Computed values

Q: What does optB88-vdW//r2SCAN+rVV10 give for the reaction MoO2Cl2 → MoO2Cl* + Cl* on a-HfO2 with a surface OH coverage of 6.7 per nm² (1.19 nm² cell) (remark: not checked against measurements; one patch of a glass that a learned potential made; other bonds change too)?
A: The reaction energy with the products still adsorbed, referenced to the separated reactants is -1.64 eV.

Q: What does harmonic transition-state theory on optB88-vdW//rev-vdW-DF2 give for the reaction Ni(CH2CHCH2)* + H* → Ni* + CH3CHCH2* on Ni-terminated δ-Ni2Si(100) (axes b < a < c) (remark: the same calculation in rev-vdW-DF2 missed its lab check on barriers; the saddle is only one stage's, and another may be higher; DFT didn't follow the whole path)?
A: The log10 of the forward reaction rate per site in s⁻¹ at unit coverages and 200 °C is 7.7, the log10 of the forward reaction rate per site in s⁻¹ at unit coverages and 300 °C is 8.6, the log10 of the forward reaction rate per site in s⁻¹ at unit coverages and 400 °C is 9.2 and the log10 of the reverse rate coefficient in s⁻¹ per surface site at 300 °C, for unit coverages of the reacting species is 5.9.

Task: estimate the RPBE result for the fcc-Rh(111)/C11b-MoSi2(110) interface (listed from the bottom up, matched at 3:1 surface cells, strained by up to 1.6%, close-packed rows parallel) (remark: the same calculation in r2SCAN missed its lab check; an idealized interface).
Answer: interfacial work of adhesion, MoSi2 overlayer on Rh 3.94 J/m^2

Task: estimate the transition-state theory on r2SCAN+rVV10 result for the reaction HfCp(NMe2)3 → C11H22HfN3* + H* (by C-H scission; HfCp(NMe2)3 = (cyclopentadienyl)tris(dimethylamido)hafnium) at a full inhibitor layer of methanethiol (bound by MeSH → CH3S* + ½ H2; 8.1 per nm²), less one molecule per cell, on clean W(110) surface (1.48 nm² cell, gas at 10 Pa) (remark: not checked against measurements; an unconfirmed saddle; the reference layer relaxed to a lower form; with estimated vibrations).
Answer: Arrhenius activation energy Ea with the adsorbed state as initial state, T = 250 °C 2.15 eV, log₁₀ of the Arrhenius prefactor for the surface reaction starting from the adsorbed state, in s⁻¹, at 250 °C 8.2, log10(k/s⁻¹) from the adsorbed state at 250 °C -12.5 and log10 γ (γ = reaction probability per collision) at 250 °C -25.6